Computed values

At the DFT-LDA level, Ba₂TlNbO₆ in R3̄ (uniaxial strain ε = +0.8% along [0001]) (remark: doubtful) shows a hole eff. mass (directional harmonic avg.) of 0.695 m₀.